{"compound": "H interstitial near the amorphous HfO2/amorphous In3GaZn2O8 interface", "system": "3.0 Å inside a-In3GaZn2O8 from interface 1, coordinated by 1 O (q = +1) or by 1 Hf and 1 Zn (q = -1)", "method": "HSE", "remark": "one site in one model; its depth differs with its charge; this method missed its lab check", "effective correlation energy U (charge 0) [eV]": -4.21}
{"compound": "Si vacancy near the SiO2/4H-SiC interface, with SiO2 on both polar faces", "system": "within the 4H-SiC layer, 3.8 Å from its C-polar (000-1) face adjoining SiO2 at interface 2, site bonded to 4 C", "method": "r²SCAN", "remark": "one site in one model; the defect moves or rebonds away from this site; the same calculation in HSE06 missed its lab check", "effective correlation energy U (charge +1) [eV]": 0.74, "effective correlation energy U (charge 0) [eV]": -0.28, "effective correlation energy U (charge -1) [eV]": 0.74}